{"formula": "coincidence interface of Ru(0001) with N-terminated wurtzite AlN(000-1)", "case": "matched at 4:3 surface cells, rotated by 30°, AlN strained by 0.5% and 0.5%", "xc": "r²SCAN", "remark": "an idealized interface", "shortest Ru-Al distance across the interface [Å]": 2.83, "shortest Ru-N distance across the interface [Å]": 2.20}